Calculated properties

Within ωB97M-V/SMD//B3LYP-D4 with no outer waters, the [NbO(C2H3O2)(C2H4O2)(OH)2(H2O)] species in an aqueous medium (distorted octahedral, singlet, ligand bound by 2 carboxyl O, protonated at carboxyl O; ligand, in any protonation state: acetate) is found to have a most positive IAO partial charge among the hydrogen atoms of 0.434 e.